Computed values

The point defect Sb_{Te} in a sheet of Ti₂TeSe₆ (1 in 5) was studied in GGA-PBEsol, where its substitution energy equals -0.53 eV.

Ni₃Sn₂Sb in Cmcm was studied in MACE-MPA-0 (machine-learned potential), where its bulk modulus equals 106 GPa.